Simulation summary

| formula | space group | method | result |
|---|---|---|---|
| thallium scandium zirconium selenide Tl2Sc2ZrSe6 | #12 | r2SCAN+rVV10 | mh at 4° to the (001) plane normal 0.19 mₑ; effective hole mass parallel to b 0.84 mₑ; mh at 4° to [100] 1.0 mₑ |
| Y2Cu6Zn | P-3m1 | r2SCAN meta-GGA | Re εr at 633 nm wavelength -12; optical dielectric constant (imaginary part, 633 nm) 13 |